{"formula": "MgCo2Pb", "sg": "P4/mmm, no. 123", "case": "at the lattice parameters of MgCo2Sn", "xc": "PBEsol+SOC", "net moment [μB/atom]": 0.0}
{"formula": "In4AlP3As2", "sg": "Imm2, no. 44", "xc": "DFT-r2SCAN", "bulk modulus [GPa]": 68}
{"formula": "Ba5As2OSe", "sg": "P4/mmm, no. 123", "xc": "DFT-HSE06", "volume [Å³/atom]": 34}
{"formula": "SrPd3Li2", "sg": "P6/mmm, no. 191", "xc": "DFT-PBEsol", "remark": "without LO-TO splitting", "top optical phonon [cm-1]": 466}
{"formula": "Ni7Cd", "sg": "Fm-3m, no. 225", "xc": "DFT-PBEsol", "density of states within about 0.2 eV of the Fermi level [states/eV per atom]": 1.346, "spin polarisation near the Fermi level [%]": -68.34, "shear modulus (Hill average) [GPa]": 87.22, "Young's modulus (Hill average) [GPa]": 228.4, "elastic constant C11 [GPa]": 267.0, "elastic constant C12 [GPa]": 166.2}
{"formula": "alpha-trilithium antimonide", "measured": "band gap 1.0 eV (hexagonal, n-type)", "xc": "PBE0@PBE", "calculated band gap [eV]": 1.5}
{"formula": "TiMoPd4", "sg": "C2/m, no. 12", "xc": "MACE-MPA-0 (machine-learned potential)", "energy of formation [eV/atom]": -0.4}
{"formula": "La3BiSe2", "sg": "P-3m1, no. 164", "case": "(0001) biaxial strain, ε = +1%", "xc": "DFT-PBEsol", "volume [Å³/atom]": 30}